Simulation summary

tetragonal intermetallic Hf2CrIn in P4/mmm, (110) slab, film thickness 11.5 Å by PET-OMat-S (machine-learned potential) => surface energy 1.69 J/m2
Sr2Au3CuGa4 in C222, neutral Cu interstitial, 30-atom cell, from the pure elements by PBEsol => defect formation energy 0.93 eV
tetragonal Ga2Al2InIrNd in P-4m2 by PBEsol => density of states within about 0.4 eV of the Fermi level 0.995 states/eV per atom, spin polarisation near the Fermi level 69.16 %, largest spin moment on one atom 2.999 μB, energy of mixing from NdIrInGa4 and NdIrInAl4 in the P4/mmm structure 0.033 meV/atom
Cu3Au-type Pt3V, (311) slab, film thickness 4.7 Å by HSE06 (remark: doubtful) => work function 5.12 eV